First-principles data

MS-B86bl predicts that Hf_La in tetragonal LaScGa2 (P4/mmm, no. 123) (1 in 8) has a density of electronic states g(E) within roughly 0.4 eV on either side of the Fermi level of 0.611 states/eV per atom.